Computed values

Hg3(BO3)2 (R-3c); r2SCAN+rVV10; energy separation between the two highest valence bands: 0.00 eV
Na2MgB4N4H20 (I4_1/a); r2SCAN; energy separation between the two highest valence bands: 0.00 eV
CdIn2Br4 (Pbam); r2SCAN+rVV10; energy separation between the two highest valence bands: 0.00 eV
KLiZrO3 (Cmcm); r2SCAN; energy separation between the two highest valence bands: 0.00 eV
AsOCl (P21/c); r2SCAN+rVV10; energy separation between the two highest valence bands: 0.61 eV
rubidium dimolybdate (Rb2Mo2O7) (Ama2); r2SCAN; energy separation between the two highest valence bands: 0.00 eV
C16H16Cl2N4 (P-1); r2SCAN+rVV10; energy separation between the two highest valence bands: 0.00 eV
C8HF7N2 (P32); r2SCAN+rVV10; energy separation between the two highest valence bands: 0.00 eV
GST-124 (GeSb2Te4) (R3m); r2SCAN+rVV10; energy separation between the two highest valence bands: 0.57 eV
Na2ZnPt2O6 (C2/m); r2SCAN; energy separation between the two highest valence bands: 0.05 eV
Li3Sr2NbN4 (Pnnm); r2SCAN; energy separation between the two highest valence bands: 0.00 eV
RbTlBr2 (P4/mmm); r2SCAN+rVV10; energy separation between the two highest valence bands: 0.68 eV
C3H6N2O (I4_1/a); r2SCAN+rVV10; energy separation between the two highest valence bands: 0.04 eV
GaAl2As3 (Cc); r2SCAN; energy separation between the two highest valence bands: 0.00 eV
LiAc2SbO6 (C2/m); r2SCAN; energy separation between the two highest valence bands: 0.17 eV
Ba2TbInSe5 (Cmc2_1); r2SCAN+rVV10; energy separation between the two highest valence bands: 0.01 eV